Relaxed structures from a DFT study of these cases:
- Sc in place of one Mo atom 1.2 Å below the Si-terminated hexagonal MoSi2(10-11) surface
- Sc in place of one Mo atom 1.7 Å below the Si-terminated hexagonal MoSi2(10-11) surface
- Sc in place of one Mo atom 2.4 Å below the Si-terminated hexagonal MoSi2(10-11) surface
- Sc in place of one Mo atom 4.6 Å below the Si-terminated hexagonal MoSi2(10-11) surface

They can include metastable forms, forms that only their symmetry keeps from distorting, and reference structures, such as a clean host or a free molecule. Many lattices were held, and may come from another functional. Learned potentials proposed many of the starting structures, and made any amorphous part.

A slab (17 Mo, 1 Sc and 40 Si atoms), relaxed in rev-vdW-DF2 with the first 18 atoms held:
58
Lattice="8.0505 0 0 -2.6412 8.8361 0 0 0 23.8" pbc="T T F"
Si 4.406 2.539 5.5
Si 6.859 3.272 5.518
Si 3.085 6.957 5.5
Si 5.538 7.69 5.518
Si 1.932 0.578 6.096
Si 0.611 4.996 6.096
Mo 4.406 0.114 6.648
Si 6.879 0.835 6.639
Mo 3.085 4.532 6.648
Si 5.559 5.253 6.639
Mo 0.622 2.592 7.217
Mo -0.699 7.01 7.217
Si 3.085 2.107 7.795
Mo 5.548 2.862 7.786
Si 1.764 6.525 7.795
Mo 4.228 7.28 7.786
Si 0.632 0.189 8.338
Si -0.689 4.607 8.338
Si 5.503 0.481 8.894
Si 1.744 4.173 8.875
Si 4.178 4.896 8.894
Si 0.43 8.592 8.868
Si 7.314 2.185 9.505
Si 5.987 6.601 9.496
Si 2.886 6.862 10.046
Mo 1.73 1.723 10.074
Si 4.202 2.44 10.054
Mo 0.405 6.135 10.061
Mo 5.978 4.209 10.617
Mo 4.668 8.63 10.607
Mo 4.19 0.047 11.184
Si 0.394 3.707 11.231
Mo 2.86 4.464 11.189
Si -0.916 8.126 11.196
Si 5.971 1.787 11.736
Si 4.655 6.199 11.747
Si -0.963 5.769 12.308
Si 0.359 1.324 12.373
Si 2.793 2.13 12.407
Si 1.509 6.488 12.369
Si 4.626 3.835 13.012
Si 3.263 8.216 12.976
Mo 7.065 3.285 13.422
Mo -2.29 7.764 13.367
Si 0.161 8.451 13.497
Si 1.499 4.038 13.565
Mo 4.552 1.379 14.059
Mo 3.359 5.819 14.054
Mo 0.124 6.056 14.502
Si 6.922 0.9 14.655
Si 5.796 5.406 14.813
Sc 1.432 1.552 14.956
Si 3.326 3.479 15.205
Si 1.893 7.801 15.183
Si 4.541 7.539 15.739
Si 5.839 2.964 15.758
Si 0.122 3.854 15.8
Si -1.156 7.747 15.862

A slab (17 Mo, 1 Sc and 40 Si atoms), relaxed in rev-vdW-DF2 with the first 18 atoms held:
58
Lattice="8.0505 0 0 -2.6412 8.8361 0 0 0 23.8" pbc="T T F"
Si 4.406 2.539 5.5
Si 6.859 3.272 5.518
Si 3.085 6.957 5.5
Si 5.538 7.69 5.518
Si 1.932 0.578 6.096
Si 0.611 4.996 6.096
Mo 4.406 0.114 6.648
Si 6.879 0.835 6.639
Mo 3.085 4.532 6.648
Si 5.559 5.253 6.639
Mo 0.622 2.592 7.217
Mo -0.699 7.01 7.217
Si 3.085 2.107 7.795
Mo 5.548 2.862 7.786
Si 1.764 6.525 7.795
Mo 4.228 7.28 7.786
Si 0.632 0.189 8.338
Si -0.689 4.607 8.338
Si 5.499 0.477 8.889
Si 1.751 4.17 8.885
Si 4.178 4.9 8.897
Si 0.427 8.594 8.866
Si 7.31 2.182 9.498
Si 5.982 6.594 9.503
Si 4.208 2.443 10.047
Si 2.883 6.861 10.05
Mo 1.733 1.724 10.073
Mo 0.408 6.134 10.068
Mo 5.978 4.205 10.611
Mo 4.661 8.624 10.615
Mo 4.176 0.04 11.173
Si 0.397 3.709 11.215
Mo 2.865 4.496 11.227
Si -0.925 8.117 11.198
Si 5.955 1.772 11.732
Si 4.663 6.202 11.751
Si 0.341 1.346 12.32
Si -0.966 5.765 12.325
Si 2.795 2.111 12.381
Si 1.524 6.485 12.39
Si 3.277 8.203 13.026
Si 4.575 3.84 13.091
Mo 7.051 3.302 13.38
Mo -2.294 7.731 13.406
Si 0.152 8.487 13.455
Si 1.457 4.06 13.55
Mo 4.627 1.364 13.995
Mo 1.4 1.644 14.54
Sc 3.278 5.825 14.491
Mo 0.135 6.079 14.531
Si 7.043 0.886 14.741
Si 5.855 5.429 14.821
Si 1.761 7.973 15.231
Si 3.269 3.162 15.253
Si 5.787 2.979 15.735
Si 0.119 3.665 15.728
Si -1.019 8.128 15.727
Si 4.766 7.611 15.954

A slab (17 Mo, 1 Sc and 40 Si atoms), relaxed in rev-vdW-DF2 with the first 18 atoms held:
58
Lattice="8.0505 0 0 -2.6412 8.8361 0 0 0 23.8" pbc="T T F"
Si 4.406 2.539 5.5
Si 6.859 3.272 5.518
Si 3.085 6.957 5.5
Si 5.538 7.69 5.518
Si 1.932 0.578 6.096
Si 0.611 4.996 6.096
Mo 4.406 0.114 6.648
Si 6.879 0.835 6.639
Mo 3.085 4.532 6.648
Si 5.559 5.253 6.639
Mo 0.622 2.592 7.217
Mo -0.699 7.01 7.217
Si 3.085 2.107 7.795
Mo 5.548 2.862 7.786
Si 1.764 6.525 7.795
Mo 4.228 7.28 7.786
Si 0.632 0.189 8.338
Si -0.689 4.607 8.338
Si 5.501 0.477 8.893
Si 1.744 4.173 8.873
Si 4.189 4.888 8.889
Si 0.429 8.592 8.87
Si 7.3 2.178 9.499
Si 5.989 6.608 9.507
Si 4.214 2.439 10.05
Si 2.892 6.859 10.036
Mo 1.726 1.717 10.072
Mo 0.411 6.139 10.069
Mo 4.653 8.618 10.612
Mo 5.982 4.215 10.665
Mo 4.196 0.045 11.18
Si 0.378 3.689 11.213
Mo 2.872 4.468 11.173
Si -0.92 8.138 11.211
Si 4.648 6.198 11.749
Si 5.972 1.796 11.797
Si 0.349 1.336 12.333
Si -0.956 5.801 12.325
Si 2.819 2.078 12.361
Si 1.511 6.54 12.375
Si 4.59 3.827 12.997
Si 3.31 8.255 12.999
Si 1.569 4.076 13.398
Mo -2.294 7.735 13.393
Si 0.152 8.476 13.515
Sc -0.929 3.296 13.715
Mo 4.593 1.365 14.02
Mo 3.323 5.817 14.072
Mo 1.426 1.644 14.534
Mo 0.167 6.066 14.526
Si 5.773 5.419 14.842
Si 7.051 0.815 14.896
Si 1.941 7.806 15.148
Si 3.288 3.32 15.213
Si -1.135 8.014 15.747
Si 0.948 3.93 15.763
Si 4.551 7.453 15.815
Si 5.52 2.964 15.929

A slab (17 Mo, 1 Sc and 40 Si atoms), relaxed in rev-vdW-DF2 with the first 18 atoms held:
58
Lattice="8.0505 0 0 -2.6412 8.8361 0 0 0 23.8" pbc="T T F"
Si 4.406 2.539 5.5
Si 6.859 3.272 5.518
Si 3.085 6.957 5.5
Si 5.538 7.69 5.518
Si 1.932 0.578 6.096
Si 0.611 4.996 6.096
Mo 4.406 0.114 6.648
Si 6.879 0.835 6.639
Mo 3.085 4.532 6.648
Si 5.559 5.253 6.639
Mo 0.622 2.592 7.217
Mo -0.699 7.01 7.217
Si 3.085 2.107 7.795
Mo 5.548 2.862 7.786
Si 1.764 6.525 7.795
Mo 4.228 7.28 7.786
Si 0.632 0.189 8.338
Si -0.689 4.607 8.338
Si 5.494 0.46 8.902
Si 1.736 4.156 8.863
Si 4.163 4.917 8.892
Si 0.424 8.598 8.873
Si 7.295 2.168 9.512
Si 5.992 6.603 9.509
Si 4.22 2.393 10.035
Si 2.89 6.865 10.045
Mo 1.737 1.739 10.087
Mo 0.399 6.111 10.114
Mo 5.927 4.193 10.641
Mo 4.663 8.64 10.627
Mo 4.153 0.029 11.205
Si 0.322 3.696 11.233
Sc 2.828 4.448 11.23
Si -0.937 8.105 11.25
Si 5.938 1.758 11.77
Si 4.629 6.21 11.772
Si 0.325 1.336 12.362
Si -1.006 5.747 12.369
Si 1.434 6.537 12.441
Si 2.777 2.063 12.451
Si 3.252 8.223 13.046
Si 4.596 3.789 13.064
Mo 7.014 3.286 13.419
Mo 5.704 7.723 13.415
Si 1.435 4.021 13.586
Si 0.129 8.461 13.58
Mo 4.595 1.333 14.122
Mo 3.277 5.769 14.073
Mo 1.394 1.615 14.601
Mo 0.082 6.048 14.594
Si 7.052 0.9 14.822
Si 5.732 5.331 14.832
Si 3.225 3.307 15.215
Si 1.904 7.757 15.21
Si 5.806 3.034 15.795
Si 0.122 3.614 15.777
Si 4.47 7.44 15.778
Si -1.218 8.001 15.791
